compound & space group & system & functional & formation enthalpy [eV] \\
\hline
Li5Ni2Fe5O12 & C2 & neutral O vacancy, O-rich & r²SCAN+U & 4.0 \\
FER-type zeolite silica & Immm & neutral O vacancy (V_O), O-rich & r²SCAN & 5.5 \\
ilmenite-type manganese titanate & - & neutral Ti vacancy (V_Ti), Ti-rich & r²SCAN+U & 9.7 \\
Sc3As2Se & Immm & neutral Se vacancy, Se-rich & r²SCAN & 4.3 \\
Co₄Fe₅Ge & C2/m & neutral Co vacancy (V_Co), Co-rich & r²SCAN & 1.6 \\
Sc6Au5Zn & Cmmm & neutral Sc vacancy, Sc-rich & r²SCAN & 2.0 \\
Ga₂TeSe & R3m & neutral Ga vacancy (V_Ga), Ga-rich & r²SCAN+rVV10 & 2.0 \\
Ti₂ScN₂ & Immm & neutral N vacancy (V_N), N-rich & r²SCAN & 4.6 \\
Al₃PdGd₂ & P6₃/mmc & neutral Al vacancy (V_Al), Al-rich & r²SCAN & 2.3 \\
TaCu₃Te₂Se₂ & Cmm2 & neutral Cu vacancy (V_Cu), Cu-rich & r²SCAN+rVV10 & 0.9 \\
RuMnAs₂ & P2₁/m & neutral Mn vacancy (V_Mn), Mn-rich & r²SCAN & 0.8 \\
HgIr₂Tb₂ & C2/c & neutral Tb vacancy (V_Tb), Tb-rich & r²SCAN & 4.0 \\